Calculated properties

| formula | functional | remark | minimum energy thermochemically required for the reaction at 0 K [eV] |
|---|---|---|---|
| gas-phase dissociative ionization e⁻ + GeMe3(OPh) → GeMe2(OPh) + CH3⁺ + 2 e⁻ | ωB97M-V//ωB97X-D3(BJ) | not checked against measurements | 13.15 |
| gas-phase dissociative electron attachment e⁻ + In(O)Me → InMe + O⁻ | ωB97M-V//ωB97X-D3(BJ) | not checked against measurements | 1.82 |
| Cl-atom loss on electron ionization of gaseous MgCl(OH) (products: Mg(OH)⁺ + Cl + 2 e⁻) | ωB97M-V//ωB97X-D3(BJ) | not checked against measurements | 12.20 |
| the gas-phase dissociative ionization e⁻ + BH3(NHMe2) → BH2(NHMe2) + H⁺ + 2 e⁻ | PBE0-D3(BJ)//ωB97X-D3(BJ) | not checked against measurements | 17.78 |
| gas-phase dissociative ionization e⁻ + Mn(EtCp)2 → Mn(EtCp) + EtCp⁺ + 2 e⁻ | PBE0-D3(BJ)//ωB97X-D3(BJ) | not checked against measurements; a ground state's spin is unsure | 10.37 |
| the gas-phase dissociative electron attachment e⁻ + SiH2(tBu) → SiH(tBu)⁻ + H | ωB97M-V//ωB97X-D3(BJ) | not checked against measurements | 1.96 |
| the gas-phase dissociative ionization e⁻ + TeHPh → TeH⁺ + Ph + 2 e⁻ | ωB97M-V//ωB97X-D3(BJ) | not checked against measurements | 11.71 |
| the gas-phase dissociative electron attachment e⁻ + WSF4 → WSF3⁻ + F | CCSD(T)//ωB97X-D3(BJ) | not checked against measurements | 2.98 |
| gas-phase dissociative ionization e⁻ + Si(OMe) → Si⁺ + OCH3 + 2 e⁻ | ωB97M-V//ωB97X-D3(BJ) | not checked against measurements | 12.44 |
| the gas-phase dissociative ionization e⁻ + BCl2(NH2) → BCl2 + NH2⁺ + 2 e⁻ | B2GP-PLYP-D3(BJ)//ωB97X-D3(BJ) | not checked against measurements | 16.80 |
| the gas-phase dissociative electron attachment e⁻ + GaHMe2 → GaHMe + CH3⁻ | CCSD(T)//ωB97X-D3(BJ) | not checked against measurements | 3.20 |
| the gas-phase dissociative ionization e⁻ + AlH2(OMe) → AlH2 + OCH3⁺ (rearranged) + 2 e⁻ | ωB97M-V//ωB97X-D3(BJ) | not checked against measurements | 12.14 |
| the gas-phase dissociative electron attachment e⁻ + MoO2Cl(OtBu) → MoO2Cl + OtBu⁻ | ωB97M-V//ωB97X-D3(BJ) | not checked against measurements | 2.49 |
| electron-attachment-induced fragmentation of vapor-phase SiF2I2 into SiF2I⁻ and neutral I | PBE0-D3(BJ)//ωB97X-D3(BJ) | not checked against measurements | 0.38 |
| the gas-phase ion-pair formation e⁻ + ReO → Re⁺ + O⁻ + e⁻ | PBE0-D3(BJ)//ωB97X-D3(BJ) | not checked against measurements; a ground state's spin is unsure; lacks the spin-orbit correction | 11.07 |
| Hf(OH)3⁺ + OH + 2e⁻ channel in electron ionization of gas-phase Hf(OH)4 | PBE0-D3(BJ)//ωB97X-D3(BJ) | not checked against measurements | 11.89 |
| electron-attachment-induced fragmentation of vapor-phase RuO2(OH)2 into RuO(OH)2⁻ and neutral O | r2SCAN-D4//ωB97X-D3(BJ) | not checked against measurements | 2.71 |
| gas-phase dissociative ionization e⁻ + GeH(OMe) → GeH + OCH3⁺ (rearranged) + 2 e⁻ | PBE0-D3(BJ)//ωB97X-D3(BJ) | not checked against measurements | 10.97 |
| electron-impact ion-pair formation from gas-phase IrOCl3 giving IrOCl2⁺ and Cl⁻ | B2GP-PLYP-D3(BJ)//ωB97X-D3(BJ) | not checked against measurements | 8.09 |
| the gas-phase ion-pair formation e⁻ + TeO2Cl → TeOCl⁺ + O⁻ + e⁻ | CCSD(T)//ωB97X-D3(BJ) | not checked against measurements | 9.96 |
| gas-phase dissociative ionization e⁻ + WO2(OH)(OtBu) → WO2(OtBu) + OH⁺ + 2 e⁻ | ωB97M-V//ωB97X-D3(BJ) | not checked against measurements | 18.03 |
| the gas-phase dissociative electron attachment e⁻ + NF2Cl → NF2⁻ + Cl | PBE0-D3(BJ)//ωB97X-D3(BJ) | not checked against measurements | 0.59 |
| the gas-phase dissociative electron attachment e⁻ + WOCl4(SMe2) → WOCl4⁻ + Me2S | PBE0-D3(BJ)//ωB97X-D3(BJ) | not checked against measurements | -2.82 |
| the gas-phase ion-pair formation e⁻ + Se(OH)(OMe) → Se(OH)⁻ + OCH3⁺ (rearranged) + e⁻ | CCSD(T)//ωB97X-D3(BJ) | not checked against measurements | 7.87 |